Ba-Ca-Mg-In compound BaCa2Mg2In2 (R-3m, no. 166), (11-20) facet, 5.1 Å thick
functional: hybrid DFT (HSE06)
work function: 3.09 eV

AgAuS2 (C2/m), (010) surface, 7.2 Å film
functional: DFT-LDA
work function: 4.69 eV

Ti2PBi(11-20) slab (P63/mmc, no. 194), 7.3 Å thick
functional: DFT (PBEsol)
work function: 4.21 eV

Y2ScGaN4 (C2/m), (010) surface, 4.9 Å film
functional: DFT (PBEsol)
work function: 3.61 eV